Formula, Theory, Remark, Shortest Ru-Ru bond length at the adsorbate/surface interface [angstrom], "Shortest interfacial F–Ru bond, adsorbate F to surface Ru [angstrom]", max. Ru-F bond length (adsorbate) [angstrom]
RuF4/Ru(0001) adsorption system, rev-vdW-DF2, "some starts fell apart, so it may be short-lived", 2.23, 2.21, 2.05